First-principles data

formula, case, method, remark, result
a free-standing (-111) film of 6 cation layers cut from monoclinic (P21/c) ZrO2, "bare, doped with 1 Ta for Zr and 1 N for O per 44 Å² cell, dopants in the second cation layer", LDA on r2SCAN+rVV10 geometries, not checked against measurements, Ta solution energy with monoclinic TaON as source and monoclinic ZrO₂ as sink 0.323 eV per Ta; change in vacuum-level offset upon doping (face nearer the dopants minus far face) 0.11 eV
a free-standing (001) film of 6 cation layers cut from monoclinic (P21/c) Hf0.5Zr0.5O2, "Hf and Zr in alternate planes, 2×1 cell, bare, doped with 1 Ta for Hf and 1 N for O per 53 Å² cell, dopants in the middle layers", LDA on r2SCAN+rVV10 geometries, not checked against measurements, Ta solution energy with monoclinic TaON as source and monoclinic HfO₂ as sink 0.544 eV per Ta